DFT results

* SiSn (P63/mmc): DFT (PBEsol) (remark: doubtful) average Fermi velocity 9.868 10⁵ m/s, relative energy E_rel (reference: P3̄m1 structure) 98.57 meV atom⁻¹
* YSi2 (P6/mmm): DFT (PBEsol) (remark: doubtful) mean nearest-neighbour (NN) spacing 2.585 angstrom, avg. NN distance at the Si site (3 neighbors) 2.353 angstrom
* TiMgO₃ (R3̄), on the lattice of CdTiO3: HSEsol calculated smallest direct gap 5.045 eV [experiment: unstrained TiMgO3 (geikielite, R-3): band gap = 3.7 eV]
* Sr2TiRuO6 (I4/m), +1.6% biaxial strain in the (001) plane: DFT (LDA) calculated band gap 0.00 eV
* ZnCdTe₂ (P3m1), +1.5% biaxial strain in the (0001) plane: mBJ conduction-band effective mass 0.16 m_e
* In₂CdSe₄ (Aem2): DFT (PBEsol) formation enthalpy -0.52 eV per atom
* Al₂AsP (P4̄m2): PBE+D3(BJ) cell volume per atom 21.5 Å^3/atom
* Rb₂BrI (P4/mmm): DFT (PBE) formation enthalpy -1.67 eV per atom
* Lu₂PN (P4/mmm): DFT (PBE) second-order elastic constant C33 254.8 GPa, second-order elastic constant C44 78.22 GPa, Hill-averaged Poisson ratio 0.181, isotropic aggregate VP 4.964 km/s, vt (polycrystal) 3.098 km/s, ΘD (elastic) 391.3 K
* CoZrP (F4̄3m): DFT (r2SCAN) incompressibility 179 GPa
* GeSi₂O₆ (C222), at 12 GPa: MACE-MPA-0 (machine-learned potential) cell volume per atom 13.5 Å^3/atom
* MoTa₅N₆ (P6̄m2), +2.4% biaxial strain in the (0001) plane, other dimensions held: DFT (r2SCAN) calculated band gap 0.00 eV
* Pt₃CoGeSi₃ (Pm), at 2 GPa: MACE-MPA-0 (machine-learned potential) cell volume per atom 14.6 Å^3/atom
* Li₆O₂ClBr (P4/mmm): DFT (LDA) formation enthalpy -2.00 eV per atom
* Cr₂Li₂CS (P4mm): MACE-MPA-0 (machine-learned potential) second-order elastic constant C44 14.57 GPa, Hill-averaged Poisson ratio 0.297, isotropic aggregate VP 5.025 km/s, vt (polycrystal) 2.700 km/s, ΘD (elastic) 383.0 K
* Sc₄CdMgO₈ (F4̄3m): DFT (PBEsol) harmonic mean of the directional hole effective masses 1.062 m_e, Voigt–Reuss–Hill shear modulus 64.70 GPa, Hill-averaged Young's modulus 170.2 GPa, second-order elastic constant C11 213.1 GPa, second-order elastic constant C12 123.3 GPa
* TiTaMo6 (P4/mmm): EAM (force field) cell volume per atom 16.0 Å^3/atom
* NiCu (P4/nmm): DFT (PBE) density of states within about 0.2 eV of the Fermi energy 1.071 states/eV per atom, average Fermi velocity 2.588 10⁵ m/s, spin polarization near the Fermi level -61.94 %, maximum site-projected spin moment 0.448 μB, Drude ħω_p (rms average over x, y and z) 5.500 eV, ωp (basal plane) 5.644 eV
* B₅N₃Sb₂ (R3m): DFT (LDA) density of states within about 0.2 eV of the Fermi energy 0.168 states/eV per atom
* InB₇N₈ (Cmm2): HSE06@PBE calculated band gap 3.88 eV
* δ-TaN (Fm-3m): MACE-MPA-0 (machine-learned potential) (remark: without LO-TO splitting) top zone-centre optical mode 266 cm^-1
* orthorhombic GeSe, -0.75% uniaxial strain along [001]: rSCAN conduction-band effective mass 0.25 m_e
* NiCo₇Fe₈ (P4/mmm), -1% biaxial strain in the (001) plane: MACE-MPA-0 (machine-learned potential) cell volume per atom 11.6 Å^3/atom
* NiPt₂Co (Pmmm), +1.5% biaxial strain in the (100) plane: DFT (PBEsol) density of states within about 0.2 eV of the Fermi energy 1.179 states/eV per atom, average Fermi velocity 3.132 10⁵ m/s, spin polarization near the Fermi level -51.33 %, maximum site-projected spin moment 1.912 μB, elastic strain energy 8.307 meV atom⁻¹, mean in-plane stress σ∥ (positive = tensile) 6.845 GPa